interstitial In near the interface of amorphous Al2O3 on amorphous InGa3Zn2O8, 1.0 Å into the amorphous Al2O3 from interface 1, bonded to 4 O at charge +3 by HISS (remark: one site in one model; shallow levels aren't counted; includes a wider rearrangement of the stack; the defect moves or rebonds away from this site) -> lowest-formation-energy charge state across the whole amorphous InGa3Zn2O8 band gap 3 e